DFT results

We ran rev-vdW-DF2 on tBuOH adsorbed on bare Ru(0001) (intact molecule, surface coverage 0.99 nm^-2) and found that its shortest bond from adsorbate O to surface Ru is 2.25 Å.